Simulation summary

Task: estimate the r2SCAN result for Li2Sc3P3S (R3m).
Answer: calculated density 2.85 g/cc, E<sub>compound</sub> − E<sub>competing</sub> phases 84 meV per atom and total DOS at the Fermi energy 0.07 per eV per atom

Task: estimate the r2SCAN+rVV10 result for KNbMoO<sub>6</sub> (P4bm, #100).
Answer: calculated density 4.39 g/cc, E<sub>compound</sub> − E<sub>competing</sub> phases 45 meV per atom and cohesion energy 5.89 eV per atom

Q: What does r2SCAN give for Pt9Si (P4/nmm)?
A: The calculated density is 19.32 g/cc, the E<sub>compound</sub> − E<sub>competing</sub> phases is 10 meV per atom, the cohesion energy is 5.81 eV per atom and the total DOS at the Fermi energy is 1.38 per eV per atom.

Task: estimate the r2SCAN+U result for RbFe(CO3)2 (R-3).
Answer: calculated density 3.32 g/cc and E<sub>compound</sub> − E<sub>competing</sub> phases -69 meV per atom